Formula, Case, Theory, Remark, Quadrupole coupling C_Q of ¹⁷O [MHz]
amorphous InGaZnO4 cooled from the melt at 270 K/ps, "O atom (bonded to 1 In, 1 Ga and 2 Zn; 3.77 Å from the defect) at an O vacancy holding one H (charge -1; as H on metal; the missing O was bonded to 2 In and 2 Ga; nearest metals Ga at 1.8 Å, Ga at 2.3 Å, In at 2.5 Å, Zn at 3.4 Å and In at 3.5 Å)", HSE06 on r2SCAN geometries, "such values missed their lab check; a learned potential made the glass; the structure isn't a minimum in HSE06; it may ionize in a larger cell; metals trap two of the electrons, and in HSE06 such forms are almost never as stable as charge +1; includes a lasting rearrangement of the glass; the sign means little, as η is near 1", 2.21